DFT results

- AgCuZnSnTe4 (space group I-4), H interstitial (H_{i}), in the growth regime where the defect forms most readily: r²SCAN+rVV10 with HSE06 band edges formation energy E_f of the defect with charge +1 for a Fermi level at the top of the valence band 1.42 eV, formation energy E_f of the defect with charge 0 for a Fermi level at the top of the valence band 1.84 eV, formation energy E_f of the defect with charge -1 for a Fermi level at the top of the valence band 2.61 eV